NOP (P32) by PET-OMAD-S (machine-learned potential) => relative energy vs. the I212121 polymorph 24.30 meV/atom